compound  case  functional  remark  log10 of the ratio of the uptake rate on Ru(0001) to that on Si₃N₄ at 150 °C  log10 of the ratio of the uptake rate on Ru(0001) to that on Si₃N₄ at 250 °C  log10 of the ratio of the uptake rate on Ru(0001) to that on Si₃N₄ at 350 °C
clean Ru(0001) vs. a-Si₃N₄ bearing 4.3 NH₂/nm² and 4.3 NH/nm²  initial uptake of tetrakis(dimethylamido)titanium after the inhibitor aniline (100 Pa; a full layer wherever it stays), precursor partial pressure 10 Pa  transition-state theory on r²SCAN+rVV10 (no better than guessing on published processes)  this method missed its lab check on sticking probabilities; first steps on ideal surfaces, not a film's selectivity; one patch of a glass that a learned potential made; the slab has a lower form; this approach missed its lab check on selectivity; uptake on Ru(0001) may be too high  -2.4  -2.5  -2.5